Simulation summary

PBEsol at r²SCAN's lattice gives a pair made of an As atom occupying a Si lattice site and a Cl atom occupying a C lattice site in 4H-silicon carbide (4H polytype, charge +2, Cs symmetry) an average Cl–Si bond length over 3 bonds to the defect Cl of 2.249 Å.